Simulation summary

Within PBEsol, a (001) SrTiO$_3$/SrZrO$_3$ perovskite SL ((1,3) stacking, σ = 0, Pc, pseudocubic setting, a ≤ b, single domain, 0 K, clamped (fixed-strain) response) (remark: not checked against measurements; the cell is polar, so this may be a frozen ferroelectric's response; its force constants are noisier than usual; omits the quantum motion that keeps real SrTiO3 non-polar) is found to have an out-of-plane induced polarization at a field of 1 MV/cm, softer sense of 4.43 μC/cm2 and a stored energy density at 1 MV/cm applied perpendicular to the layers, softer field sense of 2.21 J/cm³.